Simulation summary

compound  method  length of the breaking Ta-Br bond in the transition state [angstrom]  Br-Al bond length in the transition state (forming bond) [angstrom]  absolute value of the transition-state imaginary frequency, frozen slab [cm-1]  net Bader charge on the adsorbate in the activated complex [e]  ZPE(TS) − ZPE(reactant state) [eV]
surface reaction TaBr5(ads) + AlH3(ads) → AlH3Br(ads) + TaBr4(ads) on Al-terminated Al3Ta(110)  rev-vdW-DF2  2.87  3.05  59  -2.79  -0.04